Within MS2, SrAlGeH [P3m1] is found to have a theoretical energy gap of 0.9 eV.